compound; symmetry; system; theory; defect formation enthalpy ΔH_f [eV]
InGaSb2; P3m1; neutral In-on-Ga antisite (site 3 of 3), 36-atom cell, from the pure elements; DFT-LDA; 0.0
AgP2; P21/c; neutral Li interstitial defect, 24-atom cell, from the pure elements; PET-OMat-S (machine-learned potential); 0.0